Formula & System & Theory & Remark & Result \\
\hline
one In atom on a free-standing octahedral (1T) PtSe$_{2}$ monolayer missing one Se atom from the upper face and a nearest Se atom from the lower face & - & r2SCAN+rVV10 & not checked against measurements; may not be converged; a trap on the path costs more to leave; leaving the opening costs more & barrier to cross the sheet from its landing position 0.66 eV \\
non-crystalline InGaZnO$_{4}$ formed by cooling at 270 kelvin per picosecond & In atom (bonded to 6 O; to 5 O without the defect; 3.29 Å from the defect) at interstitial H (charge -1; as H on metal; nearest metals In at 1.8 Å, Zn at 2.0 Å, Zn at 2.5 Å, Ga at 3.2 Å and Zn at 3.2 Å) & HSE06 on r2SCAN geometries & such values missed their lab check, which had only other elements; a learned potential made the glass; usually not the lowest form at this charge; includes a lasting rearrangement of the glass; the sign means little, as η is near 1 & ¹¹⁵In quadrupolar coupling constant C_Q 209 MHz \\
reaction Mo(cyclo[C(CH2)CHCHCHCHCH])(PhMe)* → Mo(PhMe)* + cyclo[C(CH2)CHCHCHCHCH]* on Mo(110) & - & rev-vdW-DF2 & this method puts whole depositions too far uphill & reaction energy relative to isolated adsorbed species, without coadsorbate interactions -0.53 eV \\
AlN in the flat-layer P6_3/mmc-type hexagonal structure (planarity imposed), with Mg on 25% and Mo on 8.33% of cation sites & fully relaxed Al$_{32}$Mg$_{12}$Mo$_{4}$N$_{48}$ supercell, one special quasi-random structure & LDA & not checked against measurements & a 3.365 Å; lattice parameter c 4.179 Å \\
gaseous AlMe(O2CH) & name: (formato)(methyl)aluminium & ωB97M-V//ωB97X-D3(BJ) & - & cation relaxation energy (E$_{relaxed}$ − E$_{neutral}$ geometry) -1.07 eV; energy of the relaxed, rearranged anion relative to the anion at the neutral geometry -0.54 eV \\
aqueous acid–base equilibrium [Cu(C$_{2}$H$_{3}$O$_{2}$)(H$_{2}$O)] ⇌ H⁺ + [Cu(C$_{2}$H$_{3}$O$_{2}$)(OH)]⁻ & ligand, in any protonation state: acetate & ωB97M-V/SMD//B3LYP-D4 with 12 explicit outer waters & this method missed its lab check; the method's mean absolute error on like measurements is 1.6 log units & dissociation constant (pKa, 25 °C) 7.7; standard-state reaction Gibbs free energy (25 °C) 43.8 kJ/mol \\
OH⁻-induced cleavage in water of the Si–Ge bond in a Si(OSiH$_{3}$)$_{2}$(GeH$_{3}$)-GeH$_{3}$ cluster representing SiGe below its native oxide layer & 3 added explicit waters, c(etchant) = 1 mol/L, along the associative path & r2SCAN-D4/SMD//B3LYP-D4 & this method missed its lab check; ωB97M-V's barriers for Ge and SiGe are far above those from measured etch rates & ΔG‡ at 25 °C (maximum rise in G from the reactants or any prior minimum) 32.9 kJ/mol; lg(k/s⁻¹) per bond from Eyring theory at 25 °C and c(etchant) = 1 mol/L 7.0 \\
4H-silicon carbide & N$_\text{i}$–O$_\text{i}$ center, 4H polytype, charge 0, spin 1/2, about Cs symmetry, nucleus: N with 1 C at 1.35 Å and 2 Si at 1.72 to 1.83 Å, part of the defect and with the most spin & HSE06 & this charge is never the stable one & isotropic hyperfine parameter A$_{iso}$ of ¹⁴N 14.2 MHz; ¹⁴N dipolar HFCC A$_{dip}$ (A∥ = A$_{iso}$ + 2A_dip) 20.0 MHz; ¹⁴N nuclear quadrupole coupling constant -1.19 MHz; EFG asymmetry (V$_{xx}$ − V$_{yy}$)/V$_{zz}$ 0.33; N↑ − N↓ in the atom's Voronoi cell 0.370 electrons; s-projected spin magnetization within the atom's PAW sphere 0.010 electrons \\
gas-phase reaction W(CO)5(NMe3) → W(CO)5 + NMe3 & - & a collision-limit estimate on ωB97M(2)//PBE0-D3(BJ) & not checked against measurements & log10 of an upper bound on the high-pressure rate constant in s⁻¹ at 200 °C 1.7; log10 of an upper bound on the high-pressure rate constant in s⁻¹ at 300 °C 4.8; log10 of an upper bound on the high-pressure rate constant in s⁻¹ at 400 °C 7.0 \\
β-Si3N4(0001) with 6.0 NH2 and 6.0 NH per nm² & band of the scissor of CH2 bonded to two C (one mode per cell) at the reacting site after the step N-H* + Si(nPr)Cl3 → N-Si(nPr)Cl2* + HCl, 1.5 nm² cell & PBEsol & such values missed their lab check in r2SCAN+rVV10; the product may have lower forms & wave number (harmonic) 1412 cm^-1 \\
dimer-reconstructed Si(100)-(2×1) surface with each dimer atom capped by one Cl & etch step (*Si)2(*SiCl)Si• + CH3Cl(g) → (*Si)2(*SiCl)SiCl + CH3(g) (the dangling bond taking Cl from CH3Cl), simulation cell with a 1.18 nm² cross-section parallel to the surface & transition-state theory on HSE06-D3(BJ)//r2SCAN+rVV10 with a CCSD(T) cluster correction & this method missed its lab check on barriers; semilocal DFT tends to lower or remove radicals' barriers & log10 of the gas-surface reaction rate per open site in s⁻¹ at 1 Torr and 25 °C, gas phase as the initial state -1.6; log10 of the gas-surface reaction rate per open site in s⁻¹ at 1 Torr and 250 °C, gas phase as the initial state 0.3; log10 of the gas-surface reaction rate per open site in s⁻¹ at 1 Torr and 600 °C, gas phase as the initial state 1.6; common logarithm of the elementary-step rate constant in s⁻¹ at 25 °C, referenced to the adsorbed state 4.5; common logarithm of the elementary-step rate constant in s⁻¹ at 250 °C, referenced to the adsorbed state 7.8; common logarithm of the elementary-step rate constant in s⁻¹ at 600 °C, referenced to the adsorbed state 9.7 \\
amorphous SiO$_{2}$ with a surface OH density of 4.1 nm⁻² & C atom (in a molecule with no bond to the surface; bonded to H and 2 C; one of 2 alike) of intact adsorbed pyrrole, surface coverage 0.69 nm⁻² & PBEsol ΔSCF on r2SCAN+rVV10 geometries & not checked against measurements; one small patch, and a learned potential made the glass; the surface is metastable, as it has a lower form & core-level C 1s binding-energy shift (relative to C bonded to H and 2 C in gaseous pyrrole) 0.11 eV \\